First-principles data

Within rev-vdW-DF2, CH$_3$CH adsorbed on the Ir(111) surface is found to have a shortest bond from adsorbate C to surface Ir of 2.09 Å, a longest C-H bond length within the adsorbate of 1.12 Å and a C-C bond length within the adsorbate of 1.51 Å.